Calculated properties

LiNdGeO₄ in Pbcn, #60 by HSE (remark: 4f levels left out) → computed band gap E_g 6.15 eV
SeO₂ in P4₂/mbc, #135 by HSE06+D3 → computed band gap E_g 5.19 eV